Simulation summary

SiF2CH3* → CH3* + SiF2* on Ru(0001); harmonic transition-state theory on RPBE//rev-vdW-DF2; log10 kf(200 °C) in s⁻¹ 8.1; log10 kf(300 °C) in s⁻¹ 8.8; log10 kf(400 °C) in s⁻¹ 9.3; log10 of the reverse rate constant in s⁻¹ at 300 °C, per site at unit coverages 7.2
dissociation of adsorbed CHCO into adsorbed CHC and O on Mo(111); harmonic transition-state theory on RPBE//rev-vdW-DF2; log10 kf(200 °C) in s⁻¹ 5.7; log10 kf(300 °C) in s⁻¹ 7.0; log10 kf(400 °C) in s⁻¹ 8.0; log10 of the reverse rate constant in s⁻¹ at 300 °C, per site at unit coverages -1.0